DFT-r2SCAN predicts that a Zn atom (neighbours O at 1.85, 1.86 and 1.99 Å; nearest metal Zn at 2.86 Å; 1.99 Å from the defect) at an O vacancy (charge +2; the missing O was bonded to 3 In and 1 Zn; nearest metals Zn at 2.0 Å, In at 2.2 Å, In at 2.6 Å, Zn at 2.8 Å and In at 3.2 Å) in In-Ga-Zn oxide (amorphous, 2:1:2 metal atomic ratio) (remark: not checked against measurements; a learned potential made the glass; without the cell's charged background, about 0.2 eV higher per unit of positive charge; with the core hole its sign may differ) has an initial-state Zn 1s binding-energy shift (relative to its element's mean in the defect-free film) of 0.82 eV and an initial-state Zn 1s binding-energy shift (relative to the same atom without the defect) of 0.50 eV.

transition-state theory on PBEsol predicts that Re/Al(111) (single adatom) (remark: the same calculation in r2SCAN+rVV10 missed its lab check on barriers; the adatom is metastable, as it's lower once it enters or rearranges the surface; functionals disagree on its spin; the prefactor is assumed, and may be tenfold off; only a scale, as the barrier is under 3 kT) has a rate per path of exchange with a surface atom (25 °C) of 3.5e+11 s⁻¹, a rate per path of exchange with a surface atom (100 °C) of 7.8e+11 s⁻¹, a rate per path of exchange with a surface atom (250 °C) of 2.1e+12 s⁻¹ and a rate per path of exchange with a surface atom (400 °C) of 3.9e+12 s⁻¹.

binary-encounter-Bethe (BEB) theory on G0W0 levels//ωB97X-D3(BJ) predicts that gaseous RuF2Cl2 (name: dichlorodifluororuthenium) (remark: not checked against measurements; a ground state's spin is unsure) has a total electron-impact ionization cross section at 100 eV of 13.6 Å², a total electron-impact ionization cross section at 200 eV of 11.4 Å², a total electron-impact ionization cross section at 500 eV of 7.03 Å² and a total electron-impact ionization cross section at 1000 eV of 4.35 Å².

DFT-HSE06 predicts that the H_i-Mg_Al associate in theta-Al2O3 (charge -1, spin 1/2, on the Al site with 6 O at a mean 1.93 Å, about C1 symmetry, nucleus: O with 1 H at 1.43 Å, 2 Al at 1.75 to 1.87 Å and 1 Mg at 2.06 Å, 1.43 Å from the atom with the most spin) (remark: this charge is never the stable one) has a net p spin on the atom (in its PAW sphere) of 0.169 electrons.

optB88-vdW//rev-vdW-DF2 predicts that CHCN adsorbed on the Al/Ru termination of RuAl(110) (remark: the same calculation in rev-vdW-DF2 missed its lab check) has a formation energy (against CH4(g), NH3(g) and H2(g)) of 3.24 eV.

DD-RSH-CAM gives the point defect Ar_i in cubic O3Sc2 (space group Ia-3, no. 206) (remark: the carriers may be the host's own; a lower state may be missing; this method missed its lab check) a lowest stable charge of -2 e.

HSE06 ΔSCF on r2SCAN+rVV10 geometries gives a surface O atom (bonded to 2 La, and to Zr of the adsorbate; 0.3 Å below the adsorbate-free surface's top heavy atom) beside the adsorbed product of the step O-H* + Zr(NMe2)4 → O-Zr(NMe2)3* + HNMe2 on hydroxylated hexagonal La2O3(0001), with 10.0 OH per nm² (coverage 0.83 per nm²) (remark: its lab check passed, but had no case like this; one of several forms of this termination; the surface is metastable, as it has a lower form; the substrate's O line converged slowly; the product may have lower forms; a little less sure, as it converged slowly) a core-level O 1s binding-energy shift (relative to the substrate's own line) of 0.27 eV.

DD-r2SCAN gives the point defect Bi_Y in C-type O3Y2 (Y site surrounded by 6 O atoms averaging 2.28 Å away, m_tot(q = -2) = 0 μB, m_tot(q = -3) = 1 μB, q = -3 not in its ground-state configuration) (remark: one charge is never the lowest (negative U); the host itself traps this carrier about as well) a transition level above valence band (-2/-3) of 6.38 eV and a transition level below conduction band (-2/-3) of 0.43 eV.